Computed values

BaPtSeO6 (space group P312, #149) | AM05 (remark: doubtful) | directional harmonic mean hole mass ⟨1/mh*⟩⁻¹: 5.368 m0
SrCdH2O2F2 (space group Pm) | r2SCAN+D3(BJ)-ATM (remark: doubtful) | directional harmonic mean hole mass ⟨1/mh*⟩⁻¹: 2.832 m0
BaZrSb2O8 (space group P-3m1, #164) | mBJ (remark: doubtful) | directional harmonic mean hole mass ⟨1/mh*⟩⁻¹: 3.140 m0
CdGeIn4O8 (space group R3m, #160) | r2SCAN | directional harmonic mean hole mass ⟨1/mh*⟩⁻¹: 1.831 m0 | shear modulus (VRH average): 24.40 GPa | Young's modulus (Voigt–Reuss–Hill average): 68.31 GPa | elastic stiffness coefficient c11: 204.2 GPa | elastic stiffness coefficient c12: 114.5 GPa
NaAgNb6O16 (space group C2, #5) | EV93 (remark: doubtful) | directional harmonic mean hole mass ⟨1/mh*⟩⁻¹: 3.586 m0
CsRb2Br3 (space group P-3m1, #164) | PBEsol | directional harmonic mean hole mass ⟨1/mh*⟩⁻¹: 1.359 m0 | shear modulus (VRH average): 6.48 GPa | Young's modulus (Voigt–Reuss–Hill average): 16.75 GPa | elastic stiffness coefficient c11: 21.53 GPa | elastic stiffness coefficient c12: 7.47 GPa
Cu2AlInW4O16 (space group C2, #5) | mBEEF (remark: doubtful) | directional harmonic mean hole mass ⟨1/mh*⟩⁻¹: 4.556 m0
BeHgZn3S3Te2 (space group Cm, #8) | r2SCAN | directional harmonic mean hole mass ⟨1/mh*⟩⁻¹: 0.412 m0
ZnGeN2 (space group R-3m, #166) | PBEsol | directional harmonic mean hole mass ⟨1/mh*⟩⁻¹: 0.621 m0 | shear modulus (VRH average): 102.1 GPa | Young's modulus (Voigt–Reuss–Hill average): 264.5 GPa | elastic stiffness coefficient c11: 444.5 GPa | elastic stiffness coefficient c12: 126.6 GPa
SrSn3O4 (space group P-62c, #190) | PBEsol+D3(BJ) | directional harmonic mean hole mass ⟨1/mh*⟩⁻¹: 0.813 m0
Rb2Ga2Br5Cl (space group P1, #1) | r2SCAN | directional harmonic mean hole mass ⟨1/mh*⟩⁻¹: 2.005 m0 | Γ-point frequency of the computational cell's topmost phonon branch: 334.4 cm-1 | mixing enthalpy with respect to C2/m RbGaCl3 and C2/m RbGaBr3: 0.276 meV per atom
Mg2HgZn2Te5 (space group R3m, #160) | optB88-vdW | directional harmonic mean hole mass ⟨1/mh*⟩⁻¹: 0.184 m0